Calculated properties

Calculations on CsInF3 (Fm-3m) with SevenNet-0 (machine-learned potential) yield a formation energy of -2.50 eV/atom.
Calculations on MgHfAuZn (F-43m) with DFT (r2SCAN) yield a formation energy of -0.40 eV/atom.
With AM05, we obtain for Ga6N3PAs2 (P31m) (remark: doubtful: it includes the strain energy of another functional's geometry) a formation energy of -0.12 eV/atom.
Calculations on YLiO2 (P6_3/mmc) with MS-PBEl yield a formation energy of -2.86 eV/atom.
Calculations on ScZn2 (P-62m) with hybrid DFT (HSE06) yield a formation energy of -0.36 eV/atom.
Calculations on TaPt3 (P4/mmm) with PET-MAD-S 1.6 (machine-learned potential) yield a formation energy of -0.44 eV/atom.
Calculations on BaGa2Se2Te2 (Cccm) with DFT (LDA) yield a formation energy of -0.90 eV/atom.
With DFT-PBEsol, we obtain for VPtTe4 (P-3m1) (remark: doubtful: it includes the strain energy of another functional's geometry) a formation energy of -0.29 eV/atom.
With MS-B86bl, we obtain for Zr2WAu (Fm-3m) a formation energy of -0.20 eV/atom.
Calculations on ordered Y3ZnAl1.5In0.5 (I4mm) with DFT-PBEsol yield a formation energy of -0.44 eV/atom.
Calculations on ordered NaMgSb0.5As0.5 (P4mm) ((1+1) SL) with hybrid DFT (HSE06) yield a formation energy of -0.66 eV/atom.
Calculations on tetragonal barium molybdate with SCAN (remark: doubtful: it includes the strain energy of another functional's geometry) yield a formation energy of -2.82 eV/atom. Experiment gives it a formation enthalpy of -372.4 kcal/mol (298 K).